DFT results

DD-PBE0 on HSE06 geometries gives aluminum on the hafnium site next to scandium on the hafnium site in m-hafnium(IV) oxide (charge -1, spin 1/2, about C1 symmetry, nucleus: Hf with 7 O at 2.07 to 2.22 Å, 3.14 Å from the atom with the most spin) (remark: this charge is never the stable one) a net spin within the atom's Voronoi cell of -0.004 electrons.